Simulation summary

HSE03 gives RuV₃(001) in Cmcm (slab thickness = 10.4 Å) (remark: doubtful: it includes the strain energy of another functional's geometry) a surface formation energy of 3.17 J/m2.
DFT (r2SCAN) gives P₂Pd₇Sn(110) in Fmmm (slab thickness = 4.0 Å) (remark: doubtful) a density of states N(E) averaged over approximately EF ± 0.2 eV of 0.442 states/eV per atom.
PET-OMat-S (machine-learned potential) gives Co₆Ga₅Ge in Cmmm a VRH shear modulus G of 44.62 GPa, an E_VRH of 122.8 GPa, a νH of 0.376, an isotropic aggregate VP of 5.028 km s⁻¹, a speed of sound (shear waves, polycrystal) of 2.238 km s⁻¹ and a ΘD (elastic) of 328.1 K.
DFT (LDA) gives N₄Sc₂SnZn in Pm a mh* (harmonic average over directions) of 1.599 mₑ.
HSEsol predicts that a neutral vacant Al site (VAl) in AlInLa in Pnma (supercell size: 24 atoms) has a density of states N(E) averaged over approximately EF ± 0.4 eV of 0.573 states/eV per atom.
DFT-PBEsol predicts that CdCl₂FK in P2₁/m has a V/N of 25.0 Å3/atom.
DFT (r2SCAN) gives BaFeP₂Rh(100) in I4̄m2 (slab thickness = 3.8 Å) (remark: doubtful) a net magnetization of 0.53 μB/atom.
DFT-PBEsol gives a neutral As-on-S antisite (AsS) (site 2 of 2) in As₃La₈PS₄ in R3̄m (supercell size: 32 atoms) a density of states N(E) averaged over approximately EF ± 0.4 eV of 0.362 states/eV per atom.
BEEF-vdW predicts that a neutral Zn-on-Hf antisite (18-fold site) in Hf3Cu2Zn9 in C2/m (28-atom cell, from the pure elements) (remark: doubtful: it includes the strain energy of another functional's geometry) has an E_f of 0.83 eV.
hybrid DFT (HSE06) gives Au at the Ag position (AuAg) (next to 10 Ag and 2 Ni) in Ag₈Ni in I4/mmm (1 of 24 replaced) an energy of substitution of -0.23 eV.
DFT-PBEsol gives AsF₂OSbSr₂Ti₂ in I4mm a single-crystal elastic constant C33 of 85.50 GPa, a single-crystal elastic constant C44 of 47.47 GPa, a νH of 0.278, an isotropic aggregate VP of 4.998 km s⁻¹, a speed of sound (shear waves, polycrystal) of 2.773 km s⁻¹ and a ΘD (elastic) of 350.0 K.
DFT (r2SCAN) gives Al₄Cu₂Ti(112̄0) in R3m (slab thickness = 4.2 Å) a mean nearest-neighbour (NN) spacing of 2.569 angstrom, an extent of the slab's atomic coordinates along the surface normal of 2.854 angstrom and a shortest interatomic distance of 2.348 angstrom.
DFT (r2SCAN) predicts that Bi₂O₆U(112̄0) in P3̄m1 (slab thickness = 7.8 Å) has an electron affinity (EA) of 3.95 eV.
DFT-PBEsol predicts that the (100) surface of Ba2Sr2P2O in I4/mmm (9.6 Å film) has a calculated band gap of 0.75 eV.
hybrid DFT (HSE06) gives Zn at the S position (ZnS) in GaS in R3̄m (1 of 14 replaced) (remark: doubtful: it includes the strain energy of another functional's geometry) an energy of substitution of 4.53 eV.
optPBE-vdW predicts that the (100) surface of CuO in I4/m (10.3 Å film) has a density of states N(E) averaged over approximately EF ± 0.2 eV of 0.592 states/eV per atom.